At the RPBE//r²SCAN+rVV10 level, the etch step *Ti + *OH + HCl(g) → *Ti-Cl + H2O(g) (HCl turning OH into H2O; once the site has reacted with 1 HCl) on bare anatase TiO2 (001) slab (lateral cell area of 1.28 nm²) (remark: not checked against measurements; a higher saddle may lie on the way; a lower path may exist; a spin crossing wasn't calculated; other bonds change too; the path doesn't form the gaseous product; the saddle covers only a later part of the step; the saddle covers only part of the step; the surface is metastable, as it has a lower form) shows a barrier for the reverse step, starting from the adsorbed products of 1.80 eV.

At the r²SCAN+rVV10 level, the ligand transfer O* + NbF5 → O-NbF4* + F*, which hands F to a top In atom (originally bonded to 5 O) on (111)-oriented bixbyite In2O3 with a clean surface (lateral cell area of 1.78 nm²) (remark: not checked against measurements; a higher saddle may lie on the way; includes a rearrangement of the surface) shows a barrier height for the reverse reaction of 0.59 eV.

According to rev-vdW-DF2//r²SCAN+rVV10, the etch step (*NH)2(*O)SiF + HF(g) + NH3(g) → (*NH)(*O)SiF2···*NH2 + NH3(g) (HF adding across the Si-N back bond, with NH3 as the proton's relay; NH in place of two of the site's O neighbours) on hydroxylated (101) surface of α-cristobalite SiO2 with 4.9 single silanol groups nm⁻² (lateral cell area of 1.63 nm²) (remark: r2SCAN+rVV10 missed its lab check on barriers; a higher saddle may lie on the way; the saddle covers only a later part of the step; the saddle covers only part of the step) has a barrier for the reverse step, starting from the adsorbed products of 0.16 eV.

At the LC-ωPBE level, an As DB [one Al, one Ga, one In back-bonded] near the Al2O3/As-terminated In0.5Ga0.5As(001) interface (1.0 Å into the In0.5Ga0.5As from interface 2, the lower As-terminated (001) face of In0.5Ga0.5As against Al2O3, total charge 0, reaction: As• + H2O → As-OH + H) (remark: one path at one site in one model; the dangling bond's spin starts on another atom; a route with other bond changes is lower; the released atom ends up bonded, not free; an end point may not be fully relaxed; the climb out of an intermediate well exceeds this barrier; more than one step, with one saddle converged; HSE06 and r2SCAN have different tops; not checked against measurements) shows a backward barrier of 0.07 eV.

At the HISS level, a Si dangling bond back-bonded to three Si atoms near the Al2O3/Si(001) interface (0.9 Å into the Si from interface 1, the upper (001) face of Si against Al2O3, total charge 0, reaction: Si-H → bare Si + H on a nearby anion) (remark: one path at one site in one model; the atom ends bonded to another, not bare; the same calculation in HSE06 missed its lab check) shows a backward barrier of 0.78 eV and an EFS − EIS of 0.07 eV.

At the r²SCAN level, an O vacancy near the interface of Si4O5N2 on Si(001) (0.8 Å into the amorphous Si4O5N2 from interface 1, total charge 0, reaction: among the atoms of Si-Si + HF, a step that breaks F-H and forms Si-F and Si-H) (remark: one path at one site in one model; a more direct path may be much lower; an end point may not be fully relaxed; may include a change elsewhere in the stack; more than one step, with one saddle converged; the path dips below its end; the products have a lower arrangement; not checked against measurements) shows a backward barrier of 3.12 eV.

According to rev-vdW-DF2//r²SCAN+rVV10, the etch step (*Ge)2(*GeCl)SiCl + Cl(g) → (*Ge)(*GeCl)SiCl2 + *Ge• (Cl• breaking the Si-Ge back bond, from the Si side) on Si0.5Ge0.5(100) 2×1 with a single Cl bonded to each dimer atom (Si site, starting bonds (Å): Cl 2.04, Ge 2.38, Ge 2.39, Ge 2.46, cell 1.22 nm²) (remark: r2SCAN+rVV10 missed its lab check on barriers; a structure isn't fully relaxed; its electronic state is in doubt; one random arrangement of the alloy; semilocal DFT tends to lower or remove radicals' barriers; the saddle may be that of another motion) has a barrier height for the reverse reaction of 1.45 eV.

At the r²SCAN+rVV10 level, the etch step F(g) → F (on the site's own Si), with none of the surface's bonds parted (the first reaction of F• near the Si-Si back bond of (*Si)3SiBr) on Si(111) with one Br on each top Si atom (lateral cell area of 1.15 nm²) (remark: this method missed its lab check on barriers; a barrierless path may exist; another bond may react more easily; its electronic state is in doubt; semilocal DFT tends to lower or remove radicals' barriers; the etchant has already bound at the start; the saddle covers only part of the step; the saddle may be that of another motion) shows a barrier height for the reverse reaction of 0.42 eV.

At the r²SCAN level, a near-interface Ga dangling bond backed by three N, SiO2 on the polar faces of GaN (0.7 Å into the GaN from interface 1, the Ga face, (0001), of GaN against SiO2, total charge 0, reaction: among the atoms of Ga-H + HF, a step that breaks Ga-O and F-H and forms Ga-F and H-H) (remark: one path at one site in one model; a more direct path may be much lower; the H2 is bound to the site; an end point may not be fully relaxed; the top is that of the reactants' approach, before the bond breaks; more than one step, with one saddle converged; the path dips below its end; not checked against measurements) shows a backward barrier of 0.95 eV.

According to RPBE//r²SCAN+rVV10, the etch step *TaF3 + *F → TaF4(g) (the Ta is an adatom, and takes F from the terrace) on Ta(110) with 0.8 F per nm² on its terrace (1.23 nm² cell) (remark: not checked against measurements; a higher saddle may lie on the way) has a barrier for the reverse step, starting from the adsorbed products of 0.80 eV.

According to r²SCAN+rVV10, the etch step *HfF4 + HF(g) → *HfF4-F + H (on 1 O), where F is shared with Hf (HF splitting its H-F bond) on am-HfO2 with 6.7 F per nm² of surface (one Hf at the site coordinated before the step to O at 1.96, 2.03 and 2.03 Å and F at 2.16, 2.18, 2.25 and 2.43 Å, 1.19 nm² simulation cell) (remark: not checked against measurements; a barrierless path may exist; a higher saddle may lie on the way; one patch of a glass that a learned potential made; one site of one small amorphous model; other bonds change too; the product isn't quite the equation's; the saddle covers only a later part of the step; the saddle covers only part of the step; the surface is metastable, as it has a lower form) has a barrier height for the reverse reaction of 0.15 eV.

At the LC-ωPBE level, an Si2N• center near the Si2N2O/Si(001) interface (4.7 Å into the amorphous Si2N2O from interface 2, total charge 0, reaction: N• + H2 → N-H + H) (remark: one path at one site in one model; the released atom ends up bonded, not free; not checked against measurements) shows a backward barrier of 1.16 eV.

At the HSE06-D3(BJ)//r²SCAN+rVV10 with a ωB97M-V cluster correction level, the reaction N-H* + VCl4 → N-VCl3* + HCl (first ligand exchange) on β-Si3N4(0001) surface with 6.0 NH2/nm² and 6.0 NH/nm² (1.50 nm² slab cell) (remark: r2SCAN+rVV10 missed its lab check on barriers; a lower path may exist; other bonds change too) shows a ΔE‡_rev (adsorbed products) of 1.28 eV.

According to r²SCAN, a C dangling bond (backed by three Si) near the interface of SiO2 on the polar faces of 4H-SiC (model 3) (0.8 Å into the 4H-SiC from interface 2, the C face, (000-1), of 4H-SiC against SiO2, total charge 0, reaction: C-H → bare C + H on a nearby anion) (remark: one path at one site in one model; the end is hardly a minimum; the same calculation in HSE06 missed its lab check) has a backward barrier of 0.02 eV and an EFS − EIS of 2.96 eV.

According to RPBE, a Si dangling bond (two Si and one O back bonds) near the interface of Al-doped HfO2/SiO2/Si(001) (0.4 Å into the Si from interface 4, the lower (001) face of Si against SiO2, total charge 0, reaction: Si• + H2 → Si-H + H) (remark: one path at one site in one model; the released atom ends up bonded, not free; an end point may not be fully relaxed; more than one step, with one saddle converged; the same calculation in HSE06 missed its lab check) has a backward barrier of 0.93 eV.

According to HSE06-D3(BJ)//r²SCAN+rVV10, the etch step F(g) → F (on its neighbour Si), with the surface's C-Si parted (the first reaction of F• near the C-Si back bond of (*Si)3CF) on monolayer-F-covered 4H-SiC(000-1), one F per top-layer C atom (lateral cell area of 0.98 nm²) (remark: this method missed its lab check on barriers; another bond may react more easily; its electronic state is in doubt; on the hexagonally stacked one of this polytype's two terraces; semilocal DFT tends to lower or remove radicals' barriers) has a barrier height for the reverse reaction of 1.64 eV.